Computed values

When a neutral O atom on C's site in H-terminated 4H-SiC(11-20) (1.07 nm² supercell) is calculated with RPBE//r2SCAN+rVV10 (remark: r2SCAN+rVV10 missed its lab check; includes a rearrangement of the surface; the dopant has lost some of that site's bonds), the segregation energy from the fifth atomic layer to the fourth atomic layer (negative if favourable) is 0.05 eV.